At the r2SCAN meta-GGA level, TiVN2 (space group R-3m, no. 166) shows a ρ_calc of 5.68 g/cm³, an energy above the convex hull of competing phases of 27 meV/atom, a cohesive energy of 6.36 eV atom⁻¹ and a total density of states (TDOS) at EF of 0.12 per eV per atom.
At the r2SCAN meta-GGA level, HfIrSn (space group P-62c, no. 190) shows a ρ_calc of 14.33 g/cm³, an energy above the convex hull of competing phases of 19 meV/atom, a cohesive energy of 6.36 eV atom⁻¹ and a total density of states (TDOS) at EF of 0.40 per eV per atom.
At the r2SCAN meta-GGA level, CsNdNi4Ge4 (space group P4/mmm, no. 123) shows a ρ_calc of 6.56 g/cm³ and a total density of states (TDOS) at EF of 0.647 per eV per atom.
At the r2SCAN meta-GGA level, YTiSbO6 (space group Pna21, no. 33) shows a ρ_calc of 5.57 g/cm³, an energy above the convex hull of competing phases of -16 meV/atom and a cohesive energy of 6.01 eV atom⁻¹.
At the r2SCAN meta-GGA level, CrB-type VB (space group Cmcm, no. 63) shows a ρ_calc of 5.72 g/cm³, an energy above the convex hull of competing phases of -56 meV/atom, a cohesive energy of 6.35 eV atom⁻¹ and a total density of states (TDOS) at EF of 0.28 per eV per atom. Experiment gives it a density of 5.62 g/cm³ (X-ray density).
At the r2SCAN meta-GGA level, ZrTc2 (space group P63/mmc, no. 194) shows a ρ_calc of 9.34 g/cm³, a cohesive energy of 6.42 eV atom⁻¹ and a total density of states (TDOS) at EF of 0.904 per eV per atom.
According to r2SCAN meta-GGA, Se2S (space group C2, no. 5) has a ρ_calc of 3.68 g/cm³, an energy above the convex hull of competing phases of 36 meV/atom and a cohesive energy of 2.63 eV atom⁻¹.
According to r2SCAN meta-GGA, Ni4BeSi (space group P4mm) has a ρ_calc of 7.53 g/cm³, an energy above the convex hull of competing phases of 76 meV/atom, a cohesive energy of 4.88 eV atom⁻¹ and a total density of states (TDOS) at EF of 0.52 per eV per atom.
According to r2SCAN meta-GGA, Y5ZnSb4 (space group I4/m, no. 87) has a ρ_calc of 5.65 g/cm³, an energy above the convex hull of competing phases of 118 meV/atom, a cohesive energy of 4.30 eV atom⁻¹ and a total density of states (TDOS) at EF of 0.36 per eV per atom.
At the r²SCAN+rVV10 level, MgHf(BO3)2 (space group R-3, no. 148) shows a ρ_calc of 5.48 g/cm³, an energy above the convex hull of competing phases of 6 meV/atom and a cohesive energy of 6.93 eV atom⁻¹.
At the r2SCAN meta-GGA level, MoTc2C2 (space group P63/mmc, no. 194) shows a ρ_calc of 9.51 g/cm³, an energy above the convex hull of competing phases of 286 meV/atom, a cohesive energy of 6.50 eV atom⁻¹ and a total density of states (TDOS) at EF of 0.69 per eV per atom.
According to r²SCAN+D4, HgS (space group Pnma) has a ρ_calc of 7.76 g/cm³ and an energy above the convex hull of competing phases of 73 meV/atom. In experiments on HgS (phase not stated), the density is 8.09 g/cm³.